Computed values

formula & space group & theory & result \\
\hline
GePd$_{7}$ & Fm$\bar{3}$m, cubic & GFN1-xTB (tight binding) & atomic volume 15.3 Å³/atom \\
BrI$_{3}$Mg$_{4}$Te$_{2}$ & Cm, monoclinic & PBEsol+D3 & E$_{form}$ -1.39 eV/atom \\
CaI$_{4}$K$_{2}$ & I4/mmm, tetragonal & HSE06+BSE & n(589 nm) with excitonic effects 2.017 \\
InMg$_{8}$Pd$_{2}$Pt$_{4}$Zn & P2/m, monoclinic & BEEF-vdW & E$_{form}$ -0.65 eV/atom \\